Computed values

Task: estimate the r²SCAN ΔSCF on r²SCAN+rVV10 geometries result for a C atom (in CO2; bonded to 2 O, and to Si of the surface) of reacted CO2 (inserted into a surface Si-Si bond) on fluorine-passivated Si(100)-2×1 surface with a single F on every dimer atom (adsorption density 0.85 nm⁻²) (remark: not checked against measurements; other products may be lower).
Answer: initial-state C 1s chemical shift referenced to C bonded to 2 O atoms in the free CO2 molecule -0.02 eV

Q: What does r²SCAN ΔSCF on r²SCAN+rVV10 geometries give for a C atom (in C9H21O3Ti; bonded to 3 H and C; one of 6 alike) of the adsorbed product of the step N-H* + Ti(OiPr)4 → N-Ti(OiPr)3* + iPrOH on β-Si3N4(0001) with 6.0 NH2 and 6.0 NH per nm² (coverage 0.67 per nm²) (remark: not checked against measurements; the product may have lower forms)?
A: The initial-state part of the C 1s shift (relative to C bonded to 3 H and C in gaseous Ti(OiPr)4) is -0.13 eV.

Task: estimate the r²SCAN ΔSCF on r²SCAN+rVV10 geometries result for a C atom (in C2H6AlO; bonded to 3 H and C) of the adsorbed product of the step O-AlEt2* + H2O → O-AlEt(OH)* + C2H6 (earlier: AlEt3 monomer binds at O-H and loses Et as C2H6) on hydroxylated hexagonal La2O3(0001), with 10.0 OH per nm² (coverage 0.83 per nm²) (remark: not checked against measurements; one of several forms of this termination; the surface is metastable, as it has a lower form; the product may have lower forms).
Answer: initial-state part of the C 1s binding-energy shift relative to C bonded to 3 H and C in gas-phase AlEt3 -0.30 eV